Calculated properties

crystal  system  theory  remark  out-of-plane IR intensity per cell [km/mol]
Mo(110), with half a layer of O in threefold hollows (2×1)  band of the scissor of NH2 bonded to two Mo (one mode per cell) at the reacting site after the step NH3 → NH2* + H* (NH3 dissociates at a bond to H), 1.1 nm² cell  rev-vdW-DF2  not checked against measurements; the product may have lower forms  31